Computed values

We ran DFT (PBE) on a 2D sheet of In2BrCl (remark: doubtful: the cell and its end members may not have kept one structure) and found that its mixing energy relative to isostructural InCl and InBr sheets is 6.966 meV atom⁻¹.